First-principles data

2H-AlN, Mg(Al) defect, atoms exchanged with reservoirs of the pure elements
functional: rev-vdW-DF2 with HSE06 band edges
remark: not checked against measurements
E_form (EF at midgap): 1.75 eV
equilibrium charge state for a mid-gap Fermi level: -1 e

the gas-phase dissociative electron attachment e⁻ + C6H5I → Ph⁻ + I, parent molecule: iodobenzene
functional: PBE0-D3(BJ)//ωB97X-D3(BJ)
remark: not checked against measurements
0 K thermochemical threshold energy: 1.94 eV

the reaction SiClCH3* → SiCH3* + Cl* on Si-terminated NbSi2(10-12)
functional: RPBE//rev-vdW-DF2
remark: only an estimate, as no saddle converged
transition-state energy relative to the adsorbed reactant: 0.39 eV

a-In-Ga-Zn-O (In:Ga:Zn = 2:2:1) containing an H_i defect, q = +1, hydroxyl, r(O–Ga) = 1.89 Å, r(O–Zn) = 1.99 Å, r(H···O) = 1.79 Å for the next-nearest O
functional: DFT (r2SCAN)
remark: a learned potential made the glass; this method's wavenumbers just missed their lab check
O-H stretching mode frequency (harmonic): 3160 cm^-1
O–H bond length: 0.997 Å
net atomic charge of H from Bader analysis: 0.62 e

methylated amorphous SiO2 as a model for SiOCH, with 2.8 Si–CH3 nm⁻² and 1.4 OH nm⁻², reaction Ru(chd)(CO)3 → Ru(chd)(CO)2* + CO (Ru(chd)(CO)3 = tricarbonyl(1,3-cyclohexadiene)ruthenium) at a full inhibitor layer of bis(dimethylamino)dimethylsilane (bound by SiMe2(NMe2)2 + H* → SiC4H12N* + C2H7N; 0.7 per nm²), in-plane cell area 1.45 nm²
functional: r2SCAN+rVV10
remark: not checked against measurements; one patch of a glass that a learned potential made; the slab may have a lower form
overall reaction energy, separated reactants to separated products: 1.47 eV

a-Ta2O5 (4.7 OH/nm²), reaction Hf(NEtMe)4 → Hf(NEtMe)3* + NEtMe* (Hf(NEtMe)4 = tetrakis(ethylmethylamido)hafnium), in-plane cell area 1.27 nm²
functional: optB88-vdW//r2SCAN+rVV10
remark: not checked against measurements; one patch of a glass that a learned potential made; other bonds change too; the slab has a lower form
reaction energy with the products still adsorbed and the surface annealed, referenced to the separated reactants: -1.96 eV

hydroxylated (0001) surface of α-Al2O3 with a bridging OH density of 15.3 nm⁻², reaction O-H* + Si(OEt)4 → O-Si(OEt)3* + EtOH (first ligand exchange), in-plane supercell area 1.37 nm²
functional: r2SCAN+rVV10
remark: this method missed its lab check on barriers; a lower path may exist; the saddle covers only part of the step
activation energy from the adsorbed state: 0.88 eV
transition-state energy relative to the separated reactants: -0.19 eV
reverse reaction barrier relative to the adsorbed product state: 1.36 eV
overall activation energy, largest rise from any state to a later one, with desorption included: 0.88 eV

unsupported 8-cation-layer (101) slab cleaved from ferroelectric o-ZrO2 (Pca21), polar c axis, -1.5% in-plane biaxial strain, 1 OH⁻ on the P+ face and 1 H⁺ on the P− face per 36 Å²
functional: r2SCAN+rVV10
remark: not checked against measurements
cation interlayer distance d_7,8, counted from the positive polar face: 1.679 Å